At the PBEsol level, the Zr adatom on the Al/Zr-terminated L1_2-Al3Zr(100) surface (unreconstructed surface, lowest-energy termination) (remark: not checked against measurements; uses lower magnetic states in which it wasn't relaxed) shows an effective formation energy at 300 °C relative to the stoichiometric bulk crystal of 2.75 eV. According to PBEsol, Ir on Al's site paired with one Al vacancy in IrAl (Pm-3m) (remark: the same calculation in r2SCAN missed its lab check on diffusion in compounds; pairs of vacancies form at almost no cost in this crystal) has an effective formation energy at 300 °C and exact stoichiometry of 2.98 eV.